DFT results

Compound & Space group & Method & Magnetic moment per atom [μB per atom] \\
\hline
Cs2TlCuF6 & Cmmm & r2SCAN & 0.00 \\
Br$_{2}$Sn & #136 & r2SCAN+rVV10 & 0.00 \\
Hf$_{2}$LaN$_{5}$Ta & #63 & PBE & 0.00 \\
ordered Sr$_{0.5}$Ca$_{0.5}$F$_{2}$ & #166 & r2SCAN & 0.00 \\